Relaxed structures from a DFT study of S on O's site near the interface of amorphous Al2O3 on monolayer MoS2

They can include metastable forms and reference structures, such as a clean host or a free molecule. Learned potentials proposed many of the starting structures, and made any amorphous part.

A periodic cell (Al120H16Mo32O187S65, charge +1, net moment 1 μB), relaxed in HSE06+D3(BJ):
420
Lattice="12.6898 10.9897 0 -12.6898 10.9897 0 0 0 19.6064" pbc="T T T"
S 0.422 18.211 1.545
S 0.399 1.743 1.625
S -4.341 4.474 1.553
S -1.157 4.477 1.556
S 2 4.472 1.589
S -5.925 7.218 1.563
S -2.761 7.23 1.558
S 0.427 7.222 1.55
S 3.602 7.212 1.566
S 6.76 7.217 1.573
S -10.669 9.965 1.577
S -7.503 9.967 1.562
S -4.341 9.966 1.564
S -1.195 9.966 1.579
S 2.024 9.96 1.582
S 5.183 9.962 1.57
S 8.346 9.964 1.565
S 11.494 9.968 1.574
S -9.092 12.722 1.566
S -5.928 12.718 1.563
S -2.756 12.714 1.568
S 0.395 12.726 1.629
S 3.6 12.714 1.565
S 6.762 12.714 1.56
S 9.936 12.715 1.564
S -7.516 15.462 1.568
S -4.345 15.462 1.561
S -1.163 15.463 1.556
S 1.999 15.46 1.574
S 5.179 15.459 1.557
S -2.765 18.217 1.56
S 3.604 18.201 1.554
Mo -2.75 3.57 3.093
Mo 0.413 3.578 3.133
Mo 3.592 3.557 3.114
Mo -4.34 6.301 3.095
Mo -1.166 6.312 3.084
Mo 2.008 6.31 3.103
Mo 5.177 6.296 3.112
Mo -9.082 9.037 3.095
Mo 0.405 9.047 3.095
Mo 3.607 9.037 3.108
Mo -5.922 9.051 3.103
Mo -2.762 9.054 3.113
Mo 6.768 9.052 3.11
Mo 9.928 9.054 3.111
Mo -10.677 11.808 3.103
Mo -7.512 11.799 3.102
Mo -4.346 11.797 3.1
Mo -1.18 11.791 3.119
Mo 2.013 11.806 3.105
Mo 5.18 11.799 3.103
Mo 8.345 11.798 3.097
Mo 11.512 11.793 3.114
Mo -5.927 14.547 3.106
Mo 3.595 14.545 3.102
Mo 6.765 14.547 3.098
Mo -2.752 14.557 3.098
Mo 0.412 14.566 3.127
Mo -4.341 17.29 3.101
Mo -1.165 17.299 3.083
Mo 2.009 17.3 3.091
Mo 5.18 17.285 3.1
Mo 0.404 20.036 3.089
S -4.337 4.472 4.636
S -1.18 4.509 4.628
S -5.923 7.215 4.638
S -2.75 7.216 4.632
S 0.415 7.222 4.634
S 6.768 7.217 4.646
S -10.689 9.948 4.596
S -7.509 9.965 4.639
S -4.345 9.97 4.65
S 1.998 9.951 4.604
S 5.183 9.969 4.647
S -9.092 12.709 4.637
S -5.928 12.714 4.643
S -2.762 12.726 4.63
S 3.599 12.714 4.635
S 6.765 12.718 4.64
S 9.931 12.728 4.623
S -4.337 15.461 4.643
S -1.177 15.495 4.629
S 2.013 15.48 4.643
S 5.181 15.456 4.64
S -2.747 18.206 4.632
S 0.419 18.21 4.627
S 3.596 18.202 4.637
S -1.167 20.95 4.644
S 0.417 1.728 4.651
S 2.01 4.49 4.656
S 3.593 7.212 4.651
S -1.169 9.959 4.65
S 8.349 9.973 4.65
S 0.417 12.719 4.651
S -7.51 15.455 4.651
H -10.699 10.71 6.587
H 1.883 10.661 6.624
H -4.327 6.957 6.798
H -4.343 18.016 6.799
H 8.895 12.886 6.935
H -3.785 12.666 6.967
O -1.244 3.492 7.285
H -9.482 13.296 7.344
H 3.194 13.282 7.349
O -1.249 14.48 7.302
O 2.252 2.63 7.389
O 2.24 13.617 7.386
O -10.433 10.934 7.487
O 2.186 10.919 7.502
O -1.021 6.509 7.744
O -4.141 6.868 7.739
O -2.127 9.097 7.72
O 9.352 12.662 7.745
O -0.973 17.492 7.737
O -4.146 17.89 7.734
O -2.078 20.064 7.665
O -0.378 0.647 7.803
O -3.306 12.582 7.789
O -7.938 13.052 7.79
O 4.722 13.052 7.824
O 0.725 8.872 7.905
O -0.403 11.63 7.853
O 0.79 19.87 7.909
Al -1.549 2.005 8.042
O 6.704 15.545 8.041
O -6.019 15.581 8.005
O 3.906 4.821 8.061
O 1.101 5.329 8.087
Al -1.548 13 8.086
O 3.95 15.811 8.055
O 1.141 16.322 8.084
Al -0.643 4.812 8.188
Al -2.43 7.495 8.224
Al -0.601 15.785 8.189
Al -2.4 18.471 8.189
Al -0.667 20.86 8.203
Al 1.29 1.343 8.27
Al 0.746 7.117 8.33
Al -0.704 9.868 8.271
Al 1.265 12.332 8.276
Al 0.782 18.106 8.304
O 2.784 18.572 8.323
Al 2.285 4.095 8.425
O 2.726 7.586 8.351
Al -10.095 9.391 8.422
O -8.089 9.932 8.393
O 4.472 9.939 8.428
Al -7.394 14.617 8.403
Al 5.316 14.598 8.432
Al 2.33 15.089 8.402
Al 2.463 9.388 8.495
Al -5.532 6.076 8.641
O -7.018 7.166 8.562
O 5.614 7.157 8.58
Al -5.56 17.092 8.617
Al -7.45 11.637 8.691
Al 5.158 11.622 8.729
Al 3.965 6.428 8.768
Al 4.032 17.424 8.752
O -5.8 12.134 9.154
O 6.83 12.11 9.166
O 0.493 2.744 9.262
Al 5.416 8.747 9.34
Al -7.129 8.759 9.342
O 0.478 13.735 9.269
Al -4.047 12.459 9.436
Al 8.58 12.487 9.368
O -10.384 12.118 9.712
O 2.29 12.104 9.706
O -1.988 1.936 9.78
O -2.016 12.958 9.822
O -1.107 4.701 9.905
O -2.58 7.138 9.918
O -1.046 15.709 9.912
O -2.522 18.11 9.886
O 0.204 7.271 10.03
O 9.303 10.998 10.013
O 0.24 18.309 10.031
O -0.626 20.95 9.998
O 2.718 3.816 10.109
O -0.659 9.941 10.065
O 2.73 14.792 10.083
O -5.795 9.389 10.232
O 6.742 9.441 10.166
O -10.437 9.695 10.181
O -3.345 11.001 10.172
O -7.38 14.42 10.199
O 5.33 14.42 10.238
O 2.105 9.662 10.262
O -5.077 17.183 10.325
O -5.121 6.202 10.359
O 3.739 6.164 10.525
O -7.799 11.576 10.483
O 4.819 11.565 10.519
O 3.817 17.141 10.51
Al 1.71 2.513 10.638
Al 1.713 13.499 10.637
Al -0.871 3.055 10.692
Al 11.054 11.284 10.729
O -4.622 13.601 10.681
O 8.039 13.569 10.671
Al -0.856 14.055 10.721
Al -1.101 17.273 10.742
Al 0.751 19.881 10.736
Al -1.169 6.285 10.754
O -8.018 8.606 10.849
Al -1.612 11.255 10.807
O 4.589 8.579 10.88
Al 0.545 8.804 10.926
Al 8.095 10.179 10.921
Al -9.509 11.192 10.933
Al 6.232 12.907 10.905
Al -6.418 12.953 10.855
Al 3.087 11.136 10.951
Al 4.066 4.477 11.119
Al -4.456 10.083 11.112
Al 4.066 15.434 11.117
Al -3.741 7.102 11.336
Al -3.708 18.074 11.265
O -0.221 1.166 11.415
O -0.224 12.209 11.413
Al 3.397 7.543 11.632
O 8.991 8.832 11.602
Al 3.512 18.536 11.602
Al -7.042 9.983 11.725
Al 5.564 9.982 11.72
O 0.578 3.293 11.831
Al -5.867 5.641 11.846
O -3.511 8.797 11.829
O 0.606 14.303 11.844
Al -5.796 16.611 11.823
O -5.607 11.186 11.996
O 7.014 11.215 11.965
O 1.83 18.87 12.046
O -2.103 3.4 12.082
O -2.473 6.12 12.093
O 1.741 7.899 12.133
O 2.55 12.625 12.126
O -10.101 12.67 12.119
Al -3.785 14.139 12.101
Al 8.83 14.139 12.098
O -2.063 14.526 12.088
O -2.361 17.259 12.117
O 5.372 4.986 12.309
O -0.135 5.683 12.274
O -0.645 8.414 12.349
O -0.043 16.706 12.307
O 3.863 10.345 12.405
O -8.767 10.388 12.393
O 10.319 10.968 12.41
O 5.294 16.013 12.401
O -2.115 10.802 12.52
O 2.912 4.379 12.634
O -6.773 13.298 12.616
O 2.973 15.257 12.602
O 5.828 13.301 12.662
O -4.915 15.33 12.72
O 7.684 15.319 12.694
S -0.548 19.851 12.7
O -4.925 6.804 12.777
O 7.831 6.802 12.75
Al 0.697 1.604 12.873
Al 9.992 9.318 12.923
Al 0.717 12.586 12.878
Al -2.151 9.1 13.039
Al 1.016 4.446 13.112
Al -1.732 4.864 13.092
Al 0.439 7.153 13.137
Al 1.111 15.396 13.141
Al -1.652 15.961 13.129
O -6.459 9.056 13.157
O 6.155 9.075 13.17
O -3.834 12.815 13.227
Al 0.741 18.017 13.242
O 4.005 7.121 13.3
O 8.733 12.875 13.283
O 4.079 18.165 13.264
Al -5.576 12.255 13.606
Al -9.49 13.71 13.614
Al 3.249 13.676 13.632
O 1.348 11.021 13.705
O -11.304 11.057 13.719
Al -2.355 12.031 13.722
Al 10.27 12.161 13.694
Al 7.032 12.283 13.662
Al -6.568 14.82 13.694
Al -9.559 10.844 13.833
Al 3.084 10.809 13.842
Al 6.074 14.819 13.771
Al 3.641 16.535 13.937
Al 3.397 5.592 14.009
O -0.703 1.531 14.096
O 1.476 2.862 14.133
Al -4.547 5.711 14.116
O 1.568 5.878 14.137
Al -7.746 8.43 14.142
Al 4.872 8.408 14.135
O -0.682 12.544 14.109
Al -4.507 16.749 14.133
O 1.797 16.806 14.089
O 1.505 13.83 14.155
O -0.496 4.329 14.32
O -3.042 4.743 14.311
O 9.146 8.962 14.371
O -0.436 15.359 14.387
O -2.967 15.851 14.364
O 4.36 3.884 14.481
O -3.238 8.654 14.463
O 3.743 12.233 14.631
O -8.96 12.29 14.632
O 4.331 14.864 14.565
O -0.611 7.13 14.676
Al -5.171 9.163 14.733
Al 7.368 9.247 14.753
O -5.711 10.922 14.786
O 6.854 10.967 14.849
O -5.79 13.617 14.817
O -6.074 16.264 14.803
O 6.588 16.256 14.816
O -0.368 18.028 14.75
O -9.019 9.519 14.886
O 3.604 9.472 14.886
O -0.988 9.742 14.904
O 6.825 13.617 14.878
O -0.986 20.724 14.946
Al 0.248 10.947 15.067
Al -12.429 10.959 15.065
O -2.9 11.41 15.224
O 9.777 11.465 15.195
Al -0.104 2.823 15.399
Al -0.058 13.791 15.4
O -6.628 8.277 15.469
O 5.98 8.262 15.477
Al 0.049 5.628 15.676
O -4.175 6.535 15.72
O 3.83 16.986 15.707
O 3.649 5.857 15.799
Al -2.528 7.103 15.766
Al 0.063 16.583 15.807
O -4.217 17.588 15.799
Al -0.15 8.372 15.979
Al -2.652 9.778 16.013
Al 9.925 9.814 15.951
Al -2.763 15.241 16.032
Al -0.122 19.326 15.971
Al -2.795 4.341 16.052
O 1.148 9.619 16.148
O 1.181 20.563 16.09
O 0.517 1.275 16.246
O -1.888 2.816 16.245
Al 4.411 4.322 16.247
O -1.865 13.754 16.244
O 0.538 12.255 16.252
Al -2.645 17.935 16.327
O -1.67 5.646 16.412
O -4.433 9.628 16.419
Al -8.599 12.419 16.378
Al 4.111 12.377 16.374
Al 4.312 15.397 16.431
O 0.681 4.101 16.485
Al -9.79 9.532 16.468
Al 2.87 9.496 16.477
O 8.185 9.66 16.483
Al -5.604 5.508 16.593
O 0.968 6.992 16.609
Al -5.606 11.01 16.624
Al -5.664 13.729 16.576
Al 6.994 13.765 16.633
O 0.684 15.057 16.562
Al -5.624 16.478 16.59
O -1.668 16.541 16.614
Al 7.042 11.045 16.699
Al -2.83 12.341 16.7
Al 9.84 12.386 16.686
O 1.021 17.92 16.746
O -1.817 19.348 16.744
O 3.358 2.996 16.803
O -4.365 4.131 16.803
O -1.784 8.337 16.764
O 3.345 13.895 16.778
O -4.343 15.121 16.772
O -6.946 12.307 16.853
O 5.731 12.316 16.951
O -6.78 15.071 17.032
Al 2.759 17.615 16.988
Al 2.638 6.601 17.092
O -4.521 12.429 17.143
O 5.882 15.106 17.073
Al -7.074 8.098 17.155
Al 5.556 8.079 17.172
O 3.035 11.139 17.18
O -9.676 11.186 17.168
O 8.157 12.45 17.163
O 3.629 8.123 17.297
O -9.013 8.169 17.29
O 10.546 10.955 17.442
O -2.113 10.951 17.495
Al 1.981 3.808 17.61
Al 2.026 14.704 17.605
O -6.33 6.682 17.665
O 6.321 6.656 17.653
O -6.713 9.8 17.679
O 5.904 9.778 17.706
Al 1.399 11.728 17.667
Al -11.311 11.779 17.673
O 2.984 16.123 17.883
H 11.314 10.797 18.013
H -1.332 10.812 18.056
O 2.65 5.271 18.178
H -7.219 10.224 18.376
H 5.366 10.198 18.38
O 1.549 2.351 18.561
O -12.326 10.754 18.597
O 1.579 13.29 18.587
O 0.36 10.787 18.657
H 0.632 10.054 19.204
H 0.667 21.148 19.279
H 1.021 2.359 19.377
H 1.023 13.286 19.384

A periodic cell (Al120H16Mo32O187S65), relaxed in HSE06+D3(BJ):
420
Lattice="12.6898 10.9897 0 -12.6898 10.9897 0 0 0 19.6064" pbc="T T T"
S -4.354 4.46 1.547
S 0.408 7.206 1.54
S 3.584 12.702 1.549
S 6.75 12.702 1.548
S 5.164 15.447 1.546
S 0.404 18.198 1.534
S 3.588 18.19 1.544
S 0.381 1.731 1.619
S -1.174 4.461 1.552
S 1.983 4.458 1.582
S -5.94 7.206 1.554
S -2.776 7.217 1.552
S 3.587 7.197 1.554
S 6.747 7.204 1.562
S 2.008 9.946 1.566
S 5.169 9.948 1.556
S -10.682 9.951 1.564
S -7.518 9.954 1.553
S -4.356 9.955 1.559
S -1.214 9.956 1.571
S 8.333 9.952 1.555
S 11.479 9.957 1.565
S -9.106 12.71 1.557
S -5.941 12.706 1.557
S -2.773 12.702 1.564
S 0.375 12.716 1.62
S 9.92 12.703 1.558
S -7.53 15.448 1.559
S -4.359 15.449 1.555
S -1.18 15.449 1.55
S 1.982 15.449 1.563
S -2.779 18.205 1.551
Mo 3.577 3.545 3.105
Mo -2.766 3.554 3.09
Mo 0.398 3.564 3.128
Mo -4.356 6.288 3.087
Mo -1.181 6.298 3.078
Mo 1.993 6.297 3.092
Mo 5.163 6.284 3.101
Mo -9.097 9.025 3.087
Mo -5.937 9.038 3.096
Mo -2.778 9.041 3.108
Mo 0.388 9.034 3.08
Mo 3.591 9.024 3.093
Mo 6.754 9.039 3.098
Mo 9.914 9.042 3.103
Mo -10.692 11.794 3.092
Mo -7.526 11.787 3.093
Mo -4.362 11.786 3.098
Mo -1.198 11.78 3.114
Mo 1.996 11.793 3.09
Mo 5.165 11.786 3.087
Mo 8.33 11.785 3.09
Mo 11.496 11.78 3.108
Mo -5.943 14.534 3.099
Mo -2.768 14.542 3.094
Mo 3.579 14.532 3.089
Mo 6.748 14.533 3.088
Mo 0.397 14.554 3.119
Mo -4.355 17.278 3.093
Mo -1.182 17.287 3.076
Mo 1.994 17.288 3.08
Mo 5.164 17.273 3.09
Mo 0.39 20.025 3.076
S 0.404 1.713 4.644
S -4.356 4.457 4.629
S -1.195 4.494 4.625
S 1.996 4.479 4.648
S -5.94 7.202 4.629
S -2.766 7.203 4.625
S 0.401 7.211 4.622
S 3.578 7.202 4.639
S 6.752 7.205 4.636
S -10.705 9.935 4.584
S -1.182 9.946 4.642
S 1.981 9.938 4.584
S -7.525 9.954 4.631
S -4.361 9.957 4.645
S 5.166 9.957 4.633
S 8.332 9.96 4.641
S -9.107 12.696 4.627
S -5.946 12.702 4.638
S -2.779 12.712 4.635
S 0.404 12.706 4.643
S 3.585 12.699 4.617
S 6.746 12.703 4.629
S 9.911 12.712 4.625
S -7.527 15.444 4.643
S -4.353 15.449 4.636
S 5.163 15.442 4.629
S -1.191 15.481 4.623
S 2 15.467 4.632
S -2.763 18.195 4.625
S 0.405 18.199 4.615
S 3.58 18.188 4.627
S -1.18 20.937 4.636
H 1.979 10.587 6.583
H -10.655 10.704 6.554
H -4.289 6.912 6.774
H -4.347 17.982 6.804
H 9.09 13.064 7.076
H -3.425 13.245 7.211
O -1.271 3.525 7.33
H -9.453 13.339 7.327
H 3.272 13.302 7.304
O 2.304 13.599 7.333
O -1.265 14.526 7.348
O 2.275 2.653 7.374
O -10.366 10.933 7.447
O 2.305 10.869 7.447
O -2.079 20.118 7.641
O -1.006 6.57 7.716
O -4.12 6.851 7.721
O -2.109 9.13 7.683
O -0.992 17.569 7.686
O -4.149 17.894 7.743
O -0.305 0.662 7.806
O 4.762 13.008 7.795
O -7.921 13.054 7.779
O 0.765 8.888 7.89
O -0.298 11.625 7.881
O 9.477 12.684 7.866
O 0.818 19.888 7.854
O -3.104 12.734 7.955
O 6.669 15.536 8.042
O -6.019 15.571 8.039
O 3.879 4.795 8.133
Al -0.65 4.884 8.149
O 1.101 5.344 8.092
O 3.895 15.745 8.073
Al -0.63 15.891 8.131
O 1.125 16.336 8.062
Al 1.368 1.331 8.237
Al -1.399 2.05 8.182
Al -2.424 7.538 8.208
Al 1.401 12.277 8.205
Al -2.414 18.536 8.188
Al -0.644 20.879 8.181
Al 0.782 7.14 8.329
O 2.745 7.57 8.342
Al -0.676 9.875 8.252
Al -1.265 13.095 8.303
Al 0.812 18.132 8.272
O 2.808 18.561 8.301
Al -10.068 9.388 8.394
O -8.039 9.933 8.352
O 4.543 9.897 8.448
Al -7.407 14.613 8.425
Al 5.288 14.567 8.424
Al 2.23 4.064 8.5
O -6.999 7.161 8.494
Al 2.524 9.368 8.493
Al 2.235 15.021 8.45
Al -5.526 6.065 8.617
O 5.628 7.136 8.614
Al -5.547 17.081 8.648
Al -7.442 11.638 8.679
Al 5.179 11.592 8.733
Al 4.053 17.384 8.689
Al 3.97 6.415 8.8
O -5.793 12.154 9.144
O 0.534 13.732 9.137
O 0.504 2.767 9.216
O 6.851 12.062 9.165
Al -7.054 8.764 9.273
Al 5.497 8.729 9.385
Al 8.573 12.433 9.395
Al -4.07 12.468 9.43
O -10.309 12.149 9.676
O 2.39 12.086 9.659
O -1.814 1.935 9.932
O -1.111 4.822 9.873
O -2.584 7.202 9.908
O -1.065 15.842 9.871
O -2.558 18.184 9.889
O 0.238 7.305 10.027
O -0.655 9.902 10.036
O 0.232 18.333 9.965
O -0.616 20.937 9.96
O -5.705 9.409 10.141
O -10.426 9.733 10.124
O 9.368 11.034 10.112
O -1.725 12.987 10.065
O 2.631 14.729 10.141
O 2.643 3.773 10.186
O 6.84 9.392 10.23
O -3.253 11.092 10.171
O 5.294 14.346 10.222
O -7.408 14.391 10.215
O -5.113 6.201 10.333
O 2.163 9.645 10.252
O 3.938 17.077 10.446
O -5.067 17.192 10.355
O -7.771 11.542 10.481
O 4.862 11.52 10.535
O 3.713 6.159 10.551
Al 1.594 13.345 10.64
Al 1.617 2.406 10.675
Al -0.911 3.27 10.704
O -4.591 13.633 10.673
O 8.043 13.565 10.66
Al -1.126 17.413 10.748
Al 0.757 19.898 10.708
Al -1.162 6.395 10.769
O -7.918 8.61 10.792
Al -1.405 11.301 10.843
Al 11.22 11.285 10.814
Al -0.942 14.376 10.827
O 4.646 8.557 10.909
Al 0.586 8.842 10.923
Al -9.506 11.18 10.917
Al 6.241 12.876 10.913
Al -6.408 12.954 10.865
Al -4.398 10.138 11.045
Al 8.183 10.165 11.015
Al 3.116 11.128 10.966
Al 4.022 4.456 11.131
Al 4.031 15.367 11.088
Al -3.757 7.152 11.324
Al -3.723 18.132 11.311
O 0.122 0.955 11.418
O 0.245 11.883 11.398
Al 3.68 18.477 11.514
Al 3.419 7.555 11.655
O 9.095 8.858 11.727
Al -7.015 10.014 11.682
Al 5.609 9.968 11.749
Al -5.869 5.621 11.813
O -3.504 8.851 11.82
Al -5.808 16.626 11.847
O 2.005 18.778 11.775
O 0.5 3.262 11.85
O -5.575 11.214 11.946
O 0.513 14.223 11.865
O -2.135 3.535 12.045
O 7.045 11.211 11.99
O -2.457 6.234 12.116
Al 8.837 14.132 12.092
Al -3.801 14.173 12.125
O -2.116 14.686 12.137
O -2.351 17.355 12.148
O 1.76 7.924 12.151
O 2.621 12.635 12.156
O -10.069 12.659 12.158
O 5.357 4.98 12.306
O -0.133 5.699 12.266
O -0.629 8.419 12.331
O -0.048 16.671 12.256
O 3.886 10.324 12.422
O -8.766 10.358 12.375
O 5.295 15.968 12.365
O -2.009 10.843 12.509
O 10.498 10.925 12.487
O -6.747 13.302 12.619
O 2.944 15.276 12.604
O -4.991 4.335 12.684
O 2.887 4.386 12.656
O -4.952 6.817 12.739
O 5.861 13.292 12.665
O -4.935 15.344 12.748
S -0.304 19.785 12.728
O 7.815 6.815 12.775
Al 0.73 1.553 12.947
Al 0.805 12.514 12.93
Al 0.935 18.001 12.903
Al -2.132 9.122 13.007
Al 10.209 9.248 13.035
Al 0.997 4.437 13.116
Al -1.743 4.944 13.103
Al 0.456 7.163 13.14
O -6.443 9.092 13.124
O 6.184 9.075 13.201
O -3.808 12.824 13.221
Al 1.077 15.378 13.155
Al -1.669 16.102 13.219
O 4.141 18.159 13.217
O 4.016 7.129 13.328
O 8.785 12.848 13.257
Al -5.559 12.27 13.606
Al -9.492 13.722 13.625
Al 3.264 13.682 13.626
Al -2.334 12.037 13.728
Al 7.065 12.281 13.671
Al -6.568 14.832 13.71
Al -9.54 10.874 13.815
O 1.425 11.016 13.824
Al 10.274 12.091 13.773
Al 6.085 14.818 13.755
Al 3.155 10.812 13.876
O -11.273 11.086 13.856
Al 3.633 16.547 13.888
Al 3.382 5.601 14.02
O 1.771 16.897 13.99
O -0.719 1.563 14.103
O 1.471 2.873 14.145
Al -4.564 5.747 14.097
O 1.553 5.888 14.139
Al -7.747 8.469 14.095
O -0.66 12.557 14.081
Al 4.909 8.404 14.167
O 1.515 13.84 14.163
Al -4.523 16.786 14.182
O -0.513 4.349 14.321
O -3.05 4.802 14.315
O -3.219 8.676 14.438
O 9.206 8.964 14.431
O -0.434 15.391 14.399
O -2.987 15.863 14.418
O 4.36 3.897 14.484
O 4.341 14.87 14.543
O -8.919 12.307 14.626
O 3.781 12.255 14.643
O -0.617 7.139 14.672
Al -5.171 9.172 14.711
Al 7.427 9.259 14.8
O -5.711 10.932 14.768
O -5.786 13.623 14.826
O -6.09 16.277 14.833
O 6.576 16.273 14.79
O -9.025 9.529 14.863
O 3.643 9.476 14.929
O -0.963 9.747 14.926
O 6.859 10.978 14.861
O 6.866 13.636 14.87
O -0.975 17.964 14.993
Al 0.28 10.928 15.127
Al -12.441 10.914 15.15
O -2.901 11.396 15.207
O -1.086 20.812 15.196
O 9.718 11.491 15.28
Al -0.132 2.825 15.408
O -6.644 8.291 15.432
Al -0.09 13.795 15.402
O 6.015 8.263 15.506
Al 0.038 5.631 15.675
O -4.204 6.588 15.694
Al -2.538 7.113 15.741
O 3.777 16.981 15.655
O 3.626 5.86 15.811
O -4.177 17.581 15.814
Al -0.131 16.566 15.906
Al -2.808 4.361 16.05
Al -0.154 8.367 15.994
Al -2.656 9.774 16.004
Al -0.277 19.352 16.018
Al 9.93 9.823 16.1
Al -2.824 15.24 16.106
Al -2.489 17.926 16.108
O 1.141 20.524 16.15
Al 4.406 4.332 16.249
O 1.148 9.613 16.224
O -1.905 13.739 16.206
O 0.487 1.289 16.279
O -1.91 2.842 16.266
O 0.512 12.268 16.276
O -1.685 5.665 16.412
Al -9.822 9.537 16.431
O -4.442 9.629 16.399
Al -8.611 12.427 16.375
Al 4.096 12.403 16.388
Al 4.289 15.413 16.395
O 0.662 4.107 16.488
Al 2.883 9.507 16.508
O 8.156 9.696 16.529
Al -5.624 5.539 16.566
O 0.955 6.99 16.616
Al -5.623 11.009 16.608
Al -5.689 13.734 16.592
Al 6.979 13.797 16.63
O 0.628 15.05 16.578
Al -5.609 16.501 16.623
O 0.943 17.909 16.609
Al 7.026 11.079 16.712
Al -2.854 12.331 16.683
Al 9.807 12.425 16.747
O 3.344 3.005 16.796
O -4.384 4.176 16.797
O -1.798 8.336 16.76
O 3.319 13.924 16.768
O -4.396 15.094 16.822
O -1.753 16.445 16.796
O -6.961 12.307 16.858
Al 2.683 17.623 16.903
O -1.912 19.342 16.929
O 5.714 12.353 16.952
O 5.856 15.135 17.046
Al 2.628 6.607 17.108
Al -7.123 8.102 17.11
O -9.696 11.188 17.149
O -4.539 12.415 17.134
O -6.803 15.078 17.051
Al 5.569 8.093 17.195
O -9.059 8.158 17.239
O 3.022 11.164 17.194
O 8.119 12.5 17.209
O 3.625 8.123 17.323
O -2.13 10.952 17.49
Al 1.968 3.815 17.607
O -6.366 6.701 17.636
O -6.748 9.798 17.644
O 10.457 11.032 17.602
Al 1.992 14.727 17.594
O 6.306 6.66 17.686
O 5.863 9.807 17.714
Al 1.386 11.747 17.688
Al -11.32 11.788 17.686
O 2.921 16.166 17.85
H -1.346 10.835 18.052
H 11.284 10.889 18.085
O 2.623 5.277 18.194
H -7.254 10.23 18.334
H 5.34 10.21 18.409
O 1.552 2.362 18.57
O 1.577 13.312 18.596
O -12.326 10.816 18.674
O 0.344 10.832 18.702
H 0.575 10.002 19.111
H 0.621 20.994 19.102
H 1.026 2.369 19.385
H 1.016 13.314 19.39
